{"formula": "alpha-Hg3S2Cl2", "sg": "I213", "xc": "DFT-HSE06", "calculated band gap [eV]": 3.15, "lab value": "optical gap = 3.2 eV"}
{"formula": "La4PdN2", "sg": "Cmcm", "xc": "DFT-r2SCAN", "mean Bader charge (La) [e]": 1.35, "mean Bader charge (Pd) [e]": -1.75, "mean Bader charge (N) [e]": -1.81}
{"formula": "K2PbCr2O8", "sg": "R-3m", "xc": "r2SCAN shifted to the HSE06 gap", "onset of direct absorption at 1 per μm [eV]": 3.70, "calculated onset above band gap [eV]": 0.08, "onset of direct absorption at 10 per μm [eV]": 3.84, "direct absorption at 589 nm [per μm]": 0.00, "efficiency of an ideal solar cell 0.5 μm thick by direct absorption [%]": 0.5}
{"formula": "Bi2NiRhO8", "sg": "P2/m", "xc": "r2SCAN+U", "mean Bader charge (Bi) [e]": 2.57, "mean Bader charge (Ni) [e]": 1.42, "mean Bader charge (Rh) [e]": 1.74, "mean Bader charge (O) [e]": -1.04}
{"formula": "RbKNa2Br4", "sg": "P2/m", "xc": "r2SCAN+rVV10", "hole mass (at 9° from [101]) [m_e]": 2.9, "hole mass (along b) [m_e]": 3.5, "hole mass (at 11° from [10−1]) [m_e]": 3.7}
{"formula": "BaPd4P2", "sg": "Cmmm", "xc": "DFT-r2SCAN", "elastic constant (C44) [GPa]": 37.0, "elastic constant (C55) [GPa]": 7.7, "elastic constant (C66) [GPa]": 33.8}
{"formula": "Sr2PdGa3", "sg": "P-6m2", "xc": "DFT-r2SCAN", "shear modulus [GPa]": 24.4, "Young's modulus [GPa]": 63.0, "Poisson ratio": 0.29, "density [g/cm³]": 5.38, "hydrostatic bulk modulus [GPa]": 47.1, "universal anisotropy index": 0.47}
{"formula": "TaNb2Te4Se2", "sg": "P3m1", "xc": "r2SCAN+rVV10", "volume [Å³ per atom]": 26.6}
{"formula": "LiVSeS", "sg": "P63mc", "xc": "DFT-r2SCAN", "mean Bader charge (Li) [e]": 0.89, "mean Bader charge (V) [e]": 1.39, "mean Bader charge (Se) [e]": -1.04, "mean Bader charge (S) [e]": -1.23}
{"formula": "RbTlGeI4", "sg": "I4mm", "xc": "r2SCAN+rVV10", "field gradient Vzz (Ge) [×10²¹ V/m²]": 1.12, "field gradient's asymmetry (Ge)": 0.00, "quadrupole coupling size (Ge) [MHz]": 5.31, "highest NQR line (Ge) [MHz]": 0.884}
{"formula": "Y12Co6Te", "sg": "Im-3", "xc": "DFT-r2SCAN", "nearest neighbours (Co–Co) [Å]": 2.16, "nearest neighbours (Y–Co) [Å]": 2.67, "nearest neighbours (Y–Te) [Å]": 3.54}
{"formula": "Cs3NpO2Cl4", "sg": "C2/c", "xc": "r2SCAN+U", "energy of formation [eV per atom]": -2.52, "lab value": "Cs3NpO2Cl4 (phase not stated): formation enthalpy = -2449.1 kJ/mol (298.15 K)"}
{"formula": "CsMgPO4·6H2O", "sg": "P63mc", "xc": "r2SCAN+rVV10", "electron mass within layers [m_e]": 0.49, "electron density of states mass [m_e]": 0.48, "effective density of conduction states at 300 K [per cm³]": 8.4e+18, "distance to the next conduction band [eV]": 0.94, "hole mass [m_e]": 9.5, "hole density of states mass [m_e]": 16}
{"formula": "SrCa6", "sg": "R-3", "xc": "DFT-r2SCAN", "log moment slope with log volume": -4.86, "hydrostatic bulk modulus [GPa]": 15.8}
{"formula": "CrRh4Pt", "sg": "Pmmm", "xc": "DFT-r2SCAN", "elastic constant (C44) [GPa]": 165, "elastic constant (C55) [GPa]": 100, "elastic constant (C66) [GPa]": 171}
{"formula": "C7H8N2O2", "sg": "Cc", "xc": "r2SCAN + SOC", "valence spin splitting [meV]": 1, "conduction spin splitting [meV]": 0.00}
{"formula": "Fr2RbAsCl6", "sg": "Fm-3m", "xc": "r2SCAN+rVV10", "energy above hull [meV/atom]": 39, "density [g/cm³]": 4.02, "formation energy with spin-orbit coupling [eV/atom]": -1.748}
{"formula": "La3Cu2Zn", "sg": "Cmmm", "xc": "DFT-r2SCAN", "reflectance (450 nm) [%]": 55, "reflectance (550 nm) [%]": 56, "reflectance (633 nm) [%]": 55, "reflectance (650 nm) [%]": 54}
{"formula": "Mn2RhPt", "sg": "I4/mmm", "xc": "DFT-r2SCAN", "elastic constant (C11) [GPa]": 237, "elastic constant (C12) [GPa]": 113, "elastic constant (C13) [GPa]": 134, "elastic constant (C33) [GPa]": 249, "elastic constant (C44) [GPa]": 118, "elastic constant (C66) [GPa]": 110}
{"formula": "BaSrCa2Au", "sg": "P4/mmm", "xc": "DFT-r2SCAN", "resistivity times mean free path along worst axis [×10⁻¹⁶ Ω m²]": 29.0, "spin polarisation of current [%]": 6}
{"formula": "NbS2Cl2", "sg": "C2/m", "xc": "r2SCAN+rVV10", "elastic constant (C44) [GPa]": 8.1, "elastic constant (C55) [GPa]": 7.2, "elastic constant (C66) [GPa]": 48.6, "elastic constant (C15) [GPa]": 0.3, "elastic constant (C25) [GPa]": -1.1, "elastic constant (C35) [GPa]": 1.6}
{"formula": "MnGaPa2O8", "sg": "C2/m", "xc": "r2SCAN shifted to the HSE06 gap", "refractive index at 589 nm (along b)": 2.10, "refractive index at 589 nm (at 39° from c)": 2.13, "refractive index at 589 nm (at 44° from a)": 2.29}
{"formula": "Ba2GaSn2", "sg": "Amm2", "xc": "DFT-r2SCAN", "nearest neighbours (Ga–Sn) [Å]": 2.66, "nearest neighbours (Ba–Ga) [Å]": 3.54, "nearest neighbours (Ba–Sn) [Å]": 3.63}
{"formula": "Mg2Au5Ga", "sg": "Pbam", "xc": "DFT-r2SCAN", "states at the Fermi level [per eV per atom]": 0.25}
{"formula": "Ru2HfGa", "sg": "P4/mmm", "xc": "DFT-r2SCAN", "mean Bader basin volume (Ru) [Å³]": 18.2, "mean Bader basin volume (Hf) [Å³]": 12.2, "mean Bader basin volume (Ga) [Å³]": 12.1}
{"formula": "LaRhCuSn2", "sg": "P4/nmm", "xc": "DFT-r2SCAN", "unscreened plasma energy of free electrons [eV]": 4.64, "least unscreened plasma energy over polarisations [eV]": 3.58, "lowest plasmon [eV]": 13.23, "plasmonic quality −ε1/ε2 at 633 nm": 0.16, "sunlight absorbed by an opaque piece [%]": 42, "daylight through a 10 nm film [%]": 36}
{"formula": "Ac2MgSnO6", "sg": "P21/c", "xc": "DFT-r2SCAN", "field gradient Vzz (Mg) [×10²¹ V/m²]": -0.157, "field gradient's asymmetry (Mg)": 0.35, "quadrupole coupling size (Mg) [MHz]": 0.757, "highest NQR line (Mg) [MHz]": 0.222, "field gradient Vzz (Ac) [×10²¹ V/m²]": -22.7, "field gradient's asymmetry (Ac)": 0.15}
{"formula": "PdAu7", "sg": "Fm-3m", "xc": "DFT-r2SCAN", "unscreened plasma energy of free electrons [eV]": 6.85, "lowest plasmon [eV]": 21.02, "plasmonic quality −ε1/ε2 at 633 nm": 1.0, "sunlight absorbed by an opaque piece [%]": 27, "daylight through a 10 nm film [%]": 37, "mean interband ε2 from 800 to 2500 nm": 29}
{"formula": "CuHgUI6", "sg": "C2", "xc": "r2SCAN+rVV10", "states at the Fermi level per eV per atom of its element (Cu 3d)": 0.058, "states at the Fermi level per eV per atom of its element (Hg 5d)": 0.002, "states at the Fermi level per eV per atom of its element (U 6d)": 0.026, "states at the Fermi level per eV per atom of its element (U 5f)": 0.97, "states at the Fermi level per eV per atom of its element (I 5p)": 0.044}
{"formula": "Ga2CrTe4", "sg": "P-3m1", "xc": "r2SCAN+rVV10", "absorption of a small sphere in water (400 to 700 nm) [μm²/μm³]": 7.0, "absorption of a small sphere in water (700 to 1350 nm) [μm²/μm³]": 4.0}
{"formula": "Sc6As3Se2S", "sg": "C2/m", "xc": "DFT-r2SCAN", "resistivity times mean free path along worst axis [×10⁻¹⁶ Ω m²]": 18.6}
{"formula": "La5Pb3", "sg": "P63/mcm", "xc": "DFT-r2SCAN", "net moment [μB per atom]": 0.37}